First-principles data

The (121) surface of YCoNi (Imma) was studied in r²SCAN, where its surface energy equals 1.6 J m-2.

The (30-31) facet of YRu3Si2 (P6/mmm, no. 191) was studied in r²SCAN, where its surface energy equals 2.1 J m-2.

Within r²SCAN, the (103) surface of Sc2TaC3 (Immm) is found to have a surface energy of 1.6 J m-2.

Within r²SCAN, the (112) surface of MgGa2SnN4 (I-42m) (remark: may be polar) is found to have a surface energy of 2.0 J m-2.

Within r²SCAN, the (101) facet of Ni5GeP (P4/mmm, no. 123) (no spin) is found to have a surface energy of 1.9 J m-2.

The (110) facet of Nb3As (P4_2/n, no. 86) was studied in r²SCAN, where its surface energy equals 1.7 J m-2.

The (111) facet of Fe5Ir3 (Cmmm, no. 65) was studied in r²SCAN, where its surface energy equals 2.6 J m-2.

The (0001) facet of MgAg12Zn6 (R-3, no. 148) was studied in r²SCAN, where its surface energy equals 0.9 J m-2.

Within r²SCAN, the (031) facet of Tc3Fe13 (Amm2, no. 38) is found to have a surface energy of 2.8 J m-2.

Within r²SCAN, the (0001) facet of Al (P6_3/mmc, no. 194) is found to have a surface energy of 0.6 J m-2. Experiment gives Al (Fm-3m) a mean surface energy of 0.98 J/m² (solid-vapor surface).

The (100) facet of Cu8Mg4Ge4Te15Cl (Cm, no. 8) was studied in r²SCAN, where its surface energy equals 0.3 J m-2.

Within r²SCAN, the (211) facet of Ca3Ni4Ga4 (I-43m, no. 217) (no spin) is found to have a surface energy of 1.2 J m-2.

Within r²SCAN, the (114) surface of PbZrO4 (I41/a) is found to have a surface energy of 1.2 J m-2.

Within r²SCAN, the (331) facet of CdZn7S8 (F-43m, no. 216) (remark: may be polar) is found to have a surface energy of 0.7 J m-2.

The (010) facet of Ba3Nb16O23 (Cmmm, no. 65) was studied in r²SCAN, where its surface energy equals 0.8 J m-2.

Within r²SCAN, the (20-21) facet of Sc3SiN2 (P6_3/mmc, no. 194) is found to have a surface energy of 1.5 J m-2.

The (103) facet of LuNi2Si2 (I4/mmm, no. 139) (no spin) was studied in r²SCAN, where its surface energy equals 1.6 J m-2.

Within r²SCAN, the (001) surface of HfZr2Mn8Al (Cm) is found to have a surface energy of 2.1 J m-2.

Within GGA-PBEsol, the (20-21) surface of hexagonal Pd2Ge (P-62m) is found to have a surface energy of 1.5 J m-2.

Within r2SCAN+rVV10, the (201) facet of InRe4C14O14I3 (C2/c, no. 15) is found to have a surface energy of 0.1 J m-2.

The (110) facet of PbNi2V2O8 (I4_1cd, no. 110) was studied in r2SCAN+U, where its surface energy equals 1.1 J m-2.

The (110) facet of MgCd2ZnS4 (I-42m, no. 121) was studied in r2SCAN+rVV10, where its surface energy equals 0.7 J m-2.

Within r²SCAN, the (010) surface of MnGa7Si8O28 (P1) is found to have a surface energy of 1.1 J m-2.

Within r²SCAN, the (110) facet of Mg6Ga7O16 (I-43d, no. 220) (remark: perhaps lowered by a distortion) is found to have a surface energy of 0.7 J m-2.